{"compound": "bare monoclinic HfO2(-111)", "system": "Cl atom (bonded to Si, and to Hf of the surface; Cl-Si 2.37 Å, Cl-surface Hf 2.70 Å; one of 2 alike) of intact adsorbed Si2Cl6, coverage 0.76 per nm²", "method": "r2SCAN ΔSCF on r2SCAN+rVV10 geometries", "remark": "not checked against measurements; at best metastable, as a reacted form is lower", "ΔBE(Cl 2p3/2) vs. Cl bonded to Si in Si2Cl6(g) [eV]": -2.78, "initial-state term of ΔE_B(Cl 2p3/2) relative to Cl attached to Si in Si2Cl6 gas [eV]": -1.24, "electronic relaxation part of the chlorine 2p3/2 XPS shift, referenced to Cl attached to Si in Si2Cl6 vapour [eV]": -1.54}